Formula  System  Method  Remark  Result
solid Ga2(C12H18N2O2)(Me)4 (C12H18N2O2 has SMILES CC([O-])=CC(C)=NCCN=C(C)C=C(C)[O-])  molecular solid, space group P-1, 1 formula unit in the primitive cell, assumed isostructural with the aluminum analog  r²SCAN+rVV10//rev-vdW-DF2  the same calculation in rev-vdW-DF2 missed its lab check on differences between like compounds; melting and decomposition are ignored  log10 of the vapor pressure in Pa at 25 °C -8.1; log10 of the vapor pressure in Pa at 125 °C -1.4; log10 of the vapor pressure in Pa at 175 °C 0.9; log10 of the vapor pressure in Pa at 225 °C 2.6; sublimation point at 1 Torr 482 K
bulk solid Mn(CO)5Br  molecular solid, space group: Pnma, formula units per primitive cell: 4  r²SCAN-D4//rev-vdW-DF2  the same calculation in rev-vdW-DF2 missed its lab check on differences between like compounds; melting and decomposition are ignored; this method overstates metal-organics' vapor pressures, on average over tenfold  log10 of the vapor pressure in Pa at -25 °C -1.0; log10 of the vapor pressure in Pa at 25 °C 1.8; log10 of the vapor pressure in Pa at 75 °C 3.8; sublimation point at 1 Torr 305 K
bulk solid Cr(CO)6  molecular solid, space group: Pnma, formula units per primitive cell: 4  r²SCAN-D4//rev-vdW-DF2  the same calculation in rev-vdW-DF2 missed its lab check on differences between like compounds; melting and decomposition are ignored; this method overstates metal-organics' vapor pressures, on average over tenfold  log10 of the vapor pressure in Pa at -50 °C -1.7; log10 of the vapor pressure in Pa at 0 °C 1.4; log10 of the vapor pressure in Pa at 25 °C 2.5; log10 of the vapor pressure in Pa at 50 °C 3.5; sublimation point at 1 Torr 289 K
solid Cr(C8H10)(CO)3 (C8H10 has SMILES Cc1cccc(C)c1)  crystalline molecular solid, P21/m symmetry, primitive-cell Z = 2  rev-vdW-DF2  this method missed its lab check on differences between like compounds; melting and decomposition are ignored; this method overstates metal-organics' vapor pressures, on average over tenfold; this functional's sublimation energies depend on the pseudopotentials  log10 of the vapor pressure in Pa at 25 °C -1.7; log10 of the vapor pressure in Pa at 50 °C -0.3; log10 of the vapor pressure in Pa at 100 °C 1.8; log10 of the vapor pressure in Pa at 150 °C 3.4; sublimation point at 1 Torr 382 K